First-principles data

YPt2Li (I4/mmm) was studied in r2SCAN+SOC, where its DOS near EF (about ±0.2 eV) equals 0.360 states/eV per atom and its avg. Fermi velocity vF equals 6.221 10⁵ m/s. Li3Al (Fm-3m) was studied in r²SCAN, where its DOS near EF (about ±0.2 eV) equals 0.391 states/eV per atom and its avg. Fermi velocity vF equals 8.590 10⁵ m/s. Au2 Ba1 Ga2 Mg1 (P-3m1) was studied in HSE, where its DOS near EF (about ±0.2 eV) equals 0.375 states/eV per atom. Al4 Ca1 Rh1 Si2 (P4/mmm) (in the SrRhAl4Si2 lattice) was studied in r²SCAN, where its DOS near EF (about ±0.2 eV) equals 0.208 states/eV per atom. CaZrIr2 (P4/mmm) (-4.5% biaxial strain in the (001) plane) was studied in r2SCAN+SOC (remark: doubtful), where its DOS near EF (about ±0.2 eV) equals 0.347 states/eV per atom and its avg. Fermi velocity vF equals 7.266 10⁵ m/s. Sb1 Ta1 Zn2 (I-4m2) was studied in PBEsol+SOC, where its DOS near EF (about ±0.2 eV) equals 0.190 states/eV per atom and its avg. Fermi velocity vF equals 3.572 10⁵ m/s. C3 Ge2 Hf1 Si4 (Cm) was studied in HLE17, where its DOS near EF (about ±0.2 eV) equals 0.196 states/eV per atom. Within vdW-DF-cx, ZrMo2C (Cmmm) (on the lattice of ZrTa2C) is found to have a DOS near EF (about ±0.2 eV) of 0.965 states/eV per atom and an avg. Fermi velocity vF of 3.037 10⁵ m/s. Ba1 Bi2 La1 Pt2 (P-3m1) (in the BaLaNi2Bi2 lattice) was studied in revTPSS, where its DOS near EF (about ±0.2 eV) equals 0.395 states/eV per atom. Within AM05, NiAu3 (P4/mmm) is found to have a DOS near EF (about ±0.2 eV) of 0.575 states/eV per atom and an avg. Fermi velocity vF of 5.130 10⁵ m/s. Within vdW-DF2, Au1 In1 (P6_3/mmc) (remark: doubtful: it relaxed to a cell whose proportions differ from the given one's by over 8%) is found to have a DOS near EF (about ±0.2 eV) of 0.446 states/eV per atom and an avg. Fermi velocity vF of 8.088 10⁵ m/s. Within r²SCAN, Al1 Ga1 La1 Mn2 Si1 (P4mm) (remark: doubtful: it relaxed to a cell whose proportions differ from the given one's by over 8%) is found to have a DOS near EF (about ±0.2 eV) of 0.430 states/eV per atom, a spin polarisation in the vicinity of the Fermi level of 1.04 % and a maximum local spin moment of 3.132 μ_B. B4 In1 Ti3 (Pmmm) (in the Sc3InB4 lattice) was studied in HSE, where its DOS near EF (about ±0.2 eV) equals 0.271 states/eV per atom. Within GGA-PBEsol, Ag1 Cu2 (Fd-3m) (in the Cu2In lattice) is found to have a DOS near EF (about ±0.2 eV) of 0.337 states/eV per atom, a free-carrier plasma energy averaged over all directions of 6.646 eV and a ρ0λ averaged over transport directions of 9.854 10⁻¹⁶ Ω m². RhPt2Al2 (P-3m1) was studied in HSE, where its DOS near EF (about ±0.2 eV) equals 0.171 states/eV per atom, its Voigt–Reuss–Hill shear modulus equals 84.20 GPa, its modulus of elasticity (Hill average) equals 220.0 GPa, its elastic constant C11 equals 302.6 GPa, its elastic constant C12 equals 137.8 GPa and its elastic constant C13 equals 127.4 GPa. I4 Nb1 Zn1 (C2/m) was studied in rVV10, where its DOS near EF (about ±0.2 eV) equals 0.740 states/eV per atom, its Voigt–Reuss–Hill shear modulus equals 12.63 GPa, its modulus of elasticity (Hill average) equals 31.90 GPa and its ν_VRH equals 0.263.